Q: What does rVV10 give for the platinum indium fluoride Pt$_2$InF$_8$ in #12?
A: The frequency of the lowest Γ-point optical mode (negative values denote imaginary frequencies) is -52.80 cm⁻¹.

Q: What does GGA-PBEsol give for the calcium gold arsenide Ca$_2$AuAs in #225?
A: The frequency of the lowest Γ-point optical mode (negative values denote imaginary frequencies) is 58.48 cm⁻¹.